Computed values

When the (11-20) surface of Zn2Al3 in P-3m1 (9.8 Å film) is calculated with GGA-PBEsol, the vacuum work function is 4.23 eV.

We ran GGA-PBEsol on a (010)-oriented slab of NiAgSe₃ (about 12 Å thick (on the ordered crystal's own axes), with Te for the outermost Se) and found that its vacuum work function is 4.85 eV.

We ran r²SCAN on the (112̄0) Pt₃Pd₂Zn₄ surface in P3̄m1, No. 164 (4.3 Å film) and found that its electronic density of states near the Fermi level (within about 0.2 eV) is 0.386 states/eV per atom.

We ran MACE-MPA-0 (machine-learned potential) on BaSr2SnO in P4/mmm and found that its transverse acoustic velocity vT in polycrystalline form is 2.494 km s⁻¹ and its θD from elastic constants is 265.3 K.

We ran rev-vdW-DF2 on a neutral missing S atom (v_{S}) in Hf₃SSe₃Te₂ in P3m1, No. 156 (36-atom cell) and found that its electronic density of states near the Fermi level (within about 0.4 eV) is 0.318 states/eV per atom.

When the (100) Rb₂NiCl₅ surface in I4mm, No. 107 (10.5 Å film) is calculated with HSE, the largest single-site spin moment (m_max) is 0.985 μB.

We ran MS-B86bl on a (110)-oriented slab of HfFeRhAl (about 9 Å thick) and found that its net spin moment is 0.23 Bohr magnetons per atom.

We ran PET-MAD-S 1.6 (machine-learned potential) on Sr₄HgPb₂ in R3̄m, No. 166 and found that its elastic stiffness c44 is 20.78 GPa, its Hill-averaged Poisson ratio is 0.200, its longitudinal sound velocity vl (polycrystalline) is 2.989 km s⁻¹, its transverse acoustic velocity vT in polycrystalline form is 1.831 km s⁻¹ and its θD from elastic constants is 179.4 K.

We ran PET-MAD-S 1.6 (machine-learned potential) on a Pb-on-Mg substitution (Pb_{Mg}) (14-fold site) in Ba₄Mg₃Ag in P4/mmm, No. 123 (1 in 12) and found that its energy of substitution is -1.65 eV.

When a neutral missing Zn atom (v_{Zn}) (next to 4 Pd and 4 Zn) in HfPdZn₂ in F4̄3m, No. 216 (32-atom cell) is calculated with HSE, the electronic density of states near the Fermi level (within about 0.4 eV) is 0.332 states/eV per atom.

We ran r²SCAN on an As-on-vanadium substitution (As_{V}) in YVO₄ in I4₁/amd, No. 141 (1 in 8) and found that its energy of substitution is 4.01 eV.

We ran r2SCAN+SOC on a Sn-on-In substitution (Sn_{In}) in ZrIr₂In in I4/mmm, No. 139 (1 in 8) (remark: doubtful: it includes the strain energy of another functional's geometry) and found that its energy of substitution is 0.06 eV.

We ran GGA-PBEsol on a neutral missing Mg atom (v_{Mg}) in Mg₂Rh in I4/mmm, No. 139 (27-atom cell, Mg-rich) (remark: doubtful) and found that its defect formation energy is 2.34 eV.

We ran BLYP on the (112̄0) HfZrTi₂N₄ surface in R3̄m, No. 166 (7.8 Å film) (remark: doubtful: it includes the strain energy of another functional's geometry) and found that its γ_surf is 2.31 J m⁻².

We ran HSE on the (110) surface of half-Heusler ZrIrAs in F-43m (12.9 Å film) and found that its computed minimum vertical band gap is 0.390 eV.

We ran GGA-PBEsol on Sc₅Ge₃ in Fmmm, No. 69 and found that its electronic density of states near the Fermi level (within about 0.4 eV) is 1.080 states/eV per atom.